| Compound | Symmetry | Case | Functional | Remark | ³⁵Cl isotropic hyperfine coupling constant [MHz] | Axial part b of the chlorine-35 hyperfine interaction (where A∥ = a + 2b) [MHz] |
|---|---|---|---|---|---|---|
| 4H-SiC | - | substitutional chlorine impurity at the carbon site, 4H polytype, charge 0, spin 1/2, on the hexagonal site of C, about Cs symmetry, nucleus: Cl with 3 Si at 2.20 to 2.51 Å, part of the defect, 2.51 Å from the atom with the most spin | DD-PBE0 on HSE06 geometries | the isotropic part lacks core polarization | 41.9 | 2.19 |
| C | Fd3̄m | chlorine at a substitutional site, charge -2, spin 1/2, about Cs symmetry, nucleus: Cl with 3 C at 1.73 to 2.06 Å, part of the defect, 2.06 Å from the atom with the most spin | HSE06 | the isotropic part lacks core polarization; in a test radical the isotropic part was over 25% off the all-electron value | 279 | 36.6 |
| c-Si | - | chlorine at a substitutional site, charge +2, spin 1/2, about C2v symmetry, nucleus: Cl with 2 Si at 2.39 to 2.47 Å, part of the defect, 2.97 Å from the atom with the most spin | DD-PBE0 on HSE06 geometries | the isotropic part lacks core polarization | 244 | -0.74 |
| wurtzite AlN | P6₃mc | substitutional chlorine impurity at the nitrogen site, charge -1, spin 1/2, about Cs symmetry, nucleus: Cl with 4 Al at 2.10 to 2.36 Å, part of the defect, 2.31 Å from the atom with the most spin | HSE06 | the isotropic part lacks core polarization; in a test radical the isotropic part was over 25% off the all-electron value | -0.54 | 6.56 |